Ti(OiPr)4 adsorbed on Ru(0001), with a full layer of H in fcc hollows, adsorbed as the whole molecule, 0.63 per square nanometre | r²SCAN+rVV10 | net Bader charge on the adsorbate: -0.01 e | work function change on adsorption: -0.91 eV
CH3N adsorbed on Ni/Si-terminated NiSi(111) | rev-vdW-DF2 | net Bader charge on the adsorbate: -1.45 e | work function change on adsorption (one adsorbate per 1.16 nm²): -0.27 eV | highest harmonic wavenumber of the adsorbate: 3000 cm-1
BF3 adsorbed on bare RuAl(110), coverage 1.00 per nm², intact | r²SCAN+rVV10 | net Bader charge on the adsorbate: -0.70 e | work function change on adsorption: 0.27 eV
CH2F2 adsorbed on Si(111), with one H on each top Si atom, coverage 0.87 per nm², intact | r²SCAN+rVV10 | net Bader charge on the adsorbate: -0.02 e | vacuum level shift on adsorption: 0.03 eV
α-cristobalite SiO2(101) (4.9 single silanols per nm²) with adsorbed O3, adsorbed as the whole molecule, 0.61 per square nanometre | r²SCAN+rVV10 | net Bader charge on the adsorbate: 0.00 e | vacuum level shift on adsorption: -0.13 eV
BH3 adsorbed on Mo(110) precovered with 10.7 F per nm², 1.12 nm² cell | rev-vdW-DF2 (remark: the layer rearranges into a higher form than its reference, and a lower one may exist; the layer has a lower arrangement that the search missed) | net Bader charge on the adsorbate: -0.63 e | work function change on adsorption: 0.36 eV | highest harmonic wavenumber of the adsorbate: 2470 cm-1
Ti(N(CH3)2)2(NH3)Cl2 adsorbed on N/Ti-terminated TiN(100) | rev-vdW-DF2 | net Bader charge on the adsorbate: -0.77 e | work function change on adsorption (one adsorbate per 1.34 nm²): -0.40 eV | highest harmonic wavenumber of the adsorbate: 3461 cm-1
NbCl5 adsorbed on bare Rh(111), coverage 1.01 per nm², intact | r²SCAN+rVV10 (remark: at best metastable, as a reacted form is lower in r2SCAN+rVV10) | net Bader charge on the adsorbate: -0.51 e | work function change on adsorption: 0.44 eV
Hf(NMe2)4 adsorbed on fluorinated anatase TiO2(101), with 5.2 terminal F and 5.2 bridging F per nm², coverage 0.86 per nm², intact | r²SCAN+rVV10 (remark: the gap nearly closes, so it's sensitive to the cell and method; at best metastable, as a reacted form is lower in r2SCAN+rVV10) | net Bader charge on the adsorbate: 0.96 e | vacuum level shift on adsorption: -2.49 eV | magnitude of the adsorbate's Hirshfeld spin moment: 0.98 μB
W(CO)6 adsorbed on bare Ir(111), coverage 0.98 per nm², intact | r²SCAN+rVV10 (remark: at best metastable, as a reacted form is lower in r2SCAN+rVV10) | net Bader charge on the adsorbate: -0.44 e | work function change on adsorption: -0.30 eV
COH on the (0001) surface of cobalt | rev-vdW-DF2 | net Bader charge on the adsorbate: -0.38 e | work function change on adsorption (one adsorbate per 0.85 nm²): -0.37 eV | highest harmonic wavenumber of the adsorbate: 3539 cm-1
WF2 on the (110) surface of tungsten | rev-vdW-DF2 | net Bader charge on the adsorbate: -0.68 e | work function change on adsorption (one adsorbate per 1.14 nm²): -0.22 eV | highest harmonic wavenumber of the adsorbate: 525 cm-1